{"compound": "indium", "space_group": "I4/mmm", "system": "(110) face, body-centred tetragonal structure, 16.0 Å slab, relaxed in the 1×1 cell, cut between atomic planes 2.28 Å apart, for the In atom 2.31 Å below the outermost atom", "method": "r2SCAN", "remark": "in r2SCAN the structure is unstable, or nearly so, even before it's strained", "outward displacement from the bulk site [Å]": -0.08, "lateral displacement from the bulk site [Å]": 0.00, "Bader charge [e]": -0.08, "shortest In-In distance [Å]": 3.179}
{"compound": "rutile-based superlattice of TiO₂ and GeO₂ layered parallel to the (110) plane", "system": "alternating 2 and 1 cation planes, zero stress", "method": "r2SCAN+rVV10", "remark": "not checked against measurements", "energy relative to 0.667 rutile TiO2 + 0.333 rutile GeO2 [meV per formula unit]": 31.7}